r²SCAN+rVV10 run on triclinic C14H20CuN4O12Zn(10-2) [P-1], outermost layer half a plane of H4O2, subsurface HO finished: surface energy γ = 0.22 J m-2
r2SCAN run on LaAu [Cmcm], (001) surface, ending in LaAu over LaAu finished: surface energy γ = 0.98 J m-2
r2SCAN run on monoclinic Tm2OS2(100) [P21/c], outermost layer S, subsurface Tm finished: surface energy γ = 0.95 J m-2
r2SCAN run on RhIn3 [P42/mnm], (111) surface, ending in half a plane of In over In finished: surface energy γ = 0.84 J m-2
r²SCAN+rVV10 run on hexagonal RbMgCl3(10-12) [P63/mmc], outermost layer half a plane of Cl, subsurface Mg finished: surface energy γ = 0.36 J m-2
r²SCAN+U run on tetragonal TaVO4(110) [I41md], outermost layer 2 O, subsurface TaV finished: surface energy γ = 1.34 J m-2
r²SCAN+rVV10 run on rhombohedral C(0001) [R-3m], outermost layer C, subsurface C finished: surface energy γ = 0.20 J m-2 [experiment: C (graphite, P63/mmc): surface energy = 0.11 J/m² ((0001) face, basal plane, approximate)]
r2SCAN run on Au3In [Pmmn], (100) surface, ending in Au3In over Au3In finished: surface energy γ = 0.80 J m-2
r2SCAN run on orthorhombic ScAgInSn(010) [Pmmm], outermost layer half a plane of AgSn, subsurface ScIn finished: surface energy γ = 1.07 J m-2
r2SCAN run on tetragonal Y2FeCoSi2(001) [P-4m2], outermost layer Y, subsurface Si finished: surface energy γ = 0.75 J m-2
r²SCAN+rVV10 run on K3BS3 [P21/c], (100) surface, ending in K over S finished: surface energy γ = 0.29 J m-2
r2SCAN run on TiBi [P63/mmc], (10-10) surface, ending in Bi over 2 Ti finished: surface energy γ = 0.93 J m-2
r²SCAN+rVV10 run on CuAu-I ordered InGaAs2 [P-4m2], (112) surface, ending in As over InGa finished: surface energy γ = 0.74 J m-2
r2SCAN run on monoclinic Y6C3S2(131) [C2/m], outermost layer 3 Y, subsurface C3S2 finished: surface energy γ = 0.92 J m-2
r2SCAN run on tetragonal LaSnO(100) [P4/nmm], outermost layer half a plane of LaSnO, subsurface LaSnO finished: surface energy γ = 0.77 J m-2
r²SCAN+rVV10 run on orthorhombic Cs2ReO3Cl3(101) [Pnma], outermost layer 2 Cl, subsurface CsCl finished: surface energy γ = 0.27 J m-2